DFT results

r2SCAN+rVV10 with HSE06 band edges predicts that V3Sb (111)/TbVO4 (100) (remark: this method failed a lab check: a barrier's change between two metals on one substrate; 4f levels left out) has an electron injection barrier of 0.415 eV and a hole injection barrier of 4.04 eV.
r2SCAN+rVV10 predicts that the ZrGe2 (010)/CaWO4 (001) interface has a smallest cross-interface atomic separation of 2.07 Å and an interfacial dipole shift of 0.532 eV.
r2SCAN+rVV10 with HSE06 band edges gives a Si3Ge (112) [diamond structure (110)]/CuInS2 (110) stack a VBM of Si3Ge relative to CuInS2 of 0.713 eV and a CBM of Si3Ge relative to CuInS2 of 0.349 eV.
r2SCAN+rVV10 with HSE06 band edges gives P-3m1 BaMg2As2(10-11) on R3c Ag3AsSe3(11-20), fit 2 a VBM of BaMg2As2 relative to Ag3AsSe3 of 0.0166 eV and a CBM of BaMg2As2 relative to Ag3AsSe3 of 0.244 eV.
r2SCAN+rVV10 with HSE06 band edges gives a MgGeP2 (110)/CaCd2Sb2 (0001) stack a VBM of MgGeP2 relative to CaCd2Sb2 of -0.884 eV and a CBM of MgGeP2 relative to CaCd2Sb2 of 0.623 eV.
r2SCAN+rVV10 with HSE06 band edges predicts that a PbS (110)/B2O3 (01-11) stack has a VBM of PbS relative to B2O3 of 4.52 eV and a CBM of PbS relative to B2O3 of -3.55 eV.
r2SCAN+rVV10 predicts that Im-3m Nb(111) on C2/c Lu2SiO5(11-1) (remark: this method failed a lab check: work of separation) has an interfacial work of separation of 1.87 J/m^2.
r2SCAN+rVV10 predicts that R-3m GaGeTe(0001) on P42/mnm MgF2(101) has an interfacial work of separation of 0.221 J/m^2, a smallest cross-interface atomic separation of 3.14 Å and an interfacial dipole shift of -0.107 eV.
r2SCAN+rVV10 with HSE06 band edges predicts that Pm-3m YZn(110) on I-42d CuBSe2(101), fit 2 (remark: this method failed a lab check: a barrier's change between two metals on one substrate) has an electron injection barrier of 1.40 eV and a hole injection barrier of 0.942 eV.
r2SCAN+rVV10 gives the Rh (110)/VRh3 (110) interface, coincidence cell 3 an interfacial work of separation of 6.45 J/m^2, a smallest cross-interface atomic separation of 2.62 Å and a work function difference (Rh minus VRh3) of 0.237 eV.
HSE06 with spin–orbit coupling gives the junction between In0.3125Al0.3125Ga0.375As0.4375Sb0.5625 and InAlAs (In content 87.5%), coherently strained to (001)-oriented InAs a CBM of In0.875Al0.125As relative to In0.3125Al0.3125Ga0.375As0.4375Sb0.5625 of -0.621 eV, a VBM of In0.3125Al0.3125Ga0.375As0.4375Sb0.5625 relative to In0.875Al0.125As of 0.312 eV, a calculated bandgap of In0.3125Al0.3125Ga0.375As0.4375Sb0.5625 of 0.796 eV and a calculated bandgap of In0.875Al0.125As of 0.487 eV.
r2SCAN+rVV10 with HSE06 band edges gives a BaAgP (10-10)/BaSnO3 (100) stack a VBM of BaAgP relative to BaSnO3 of 3.11 eV and a CBM of BaAgP relative to BaSnO3 of 1.26 eV.